Simulation summary

Task: estimate the r2SCAN+D3(BJ) result for ordered Na₀.₂₅Li₀.₇₅Cl₀.₅I₀.₅ (space group C2) (remark: doubtful: it includes the strain energy of another functional's geometry).
Answer: enthalpy of mixing ΔH_mix from the I4̄2d end members Li₂ClI and Na₂ClI 0.147 meV atom⁻¹

Task: estimate the r2SCAN+D3(BJ) result for ordered Na₀.₅Li₀.₅Cl₀.₅I₀.₅ (space group Cc) (remark: doubtful: it includes the strain energy of another functional's geometry).
Answer: enthalpy of mixing ΔH_mix from the I4̄2d end members Li₂ClI and Na₂ClI -4.903 meV atom⁻¹